DFT results

Q: What does DFT (r2SCAN) give for a Ga atom (neighbours O at 1.87, 1.87 and 1.95 Å; H at 1.56 Å; nearest metal Ga at 3.03 Å; 1.56 Å from the defect) at an O vacancy holding one H (charge +1; as H on metal; the missing O was bonded to 2 Ga and 1 Zn; nearest metals Ga at 1.8 Å, Ga at 2.2 Å, Zn at 2.4 Å, Ga at 2.9 Å and Ga at 3.1 Å) in amorphous gallium-zinc oxide (5:1 Ga:Zn) (remark: not checked against measurements; a learned potential made the glass; without the cell's charged background, about 0.2 eV higher per unit of positive charge; with the core hole its sign may differ)?
A: The Ga 1s binding energy shift without final-state effects, relative to the Ga average in the defect-free film is 0.52 eV and the ΔEB(Ga 1s, initial state) with respect to the same site in the defect-free cell is 0.13 eV.

Q: What does harmonic transition-state theory on rev-vdW-DF2 give for the dissociation of adsorbed HCOOH into adsorbed HCOO and H on Ru(10-15) at an EtCp precoverage of 1.8 nm⁻² (1.69 nm² cell) (remark: this method missed its lab check on clean surfaces' barriers; an adsorbed state may be short-lived)?
A: The log10 of the forward rate constant in s⁻¹ at 200 °C is 10.0, the log10 of the forward rate constant in s⁻¹ at 300 °C is 10.7 and the log10 of the forward rate constant in s⁻¹ at 400 °C is 11.1.

Q: What does PBEsol ΔSCF on r²SCAN+rVV10 geometries give for a surface O atom (bonded to 2 Si, and to Hf of the adsorbate; 1.5 Å below the adsorbate-free surface's top heavy atom) beside intact adsorbed Hf(OEt)4 on a-SiO2 with CH3 bonded to surface Si at 4.1 groups/nm² (coverage 0.34 per nm²) (remark: its lab check passed, but had no case like this; one small patch, and a learned potential made the glass)?
A: The O 1s BE (vs. E_vac of the adsorbate-free surface, one-point calibration to experiment) is 537.31 eV and the O 1s binding energy shift relative to the substrate peak is 0.01 eV.

Q: What does DFT (LDA) give for Pca2₁ ZrO2 with Ba on 6.25% and W on 6.25% of the cation sites (stress-free, one quasi-random Zr28Ba2W2O64 cell, uniform polarization reversal through the tetragonal structure) (remark: not checked against measurements; probably an upper bound; the tetragonal structure is distorted)?
A: The ferroelectric switching barrier is 10.7 meV per formula unit.